Calculated properties

1. CH2(ads) on Ir(111) with an initial EtCp coverage of 1.9 per nm², surface cell area 1.61 nm²: optB88-vdW//rev-vdW-DF2 (remark: the same calculation in rev-vdW-DF2 missed its lab check on clean surfaces; an adsorbed state may be short-lived; the clean surface's cell may differ in width) change in adsorption energy relative to the clean surface (positive = weaker binding) 0.06 eV